DFT results

- rhombohedral germanium telluride, at 4.5 GPa: PBEsol change in volume -7.659 %
- AsB<sub>2</sub>Sb (P-4m2), at 8 GPa: PBEsol change in volume -5.709 %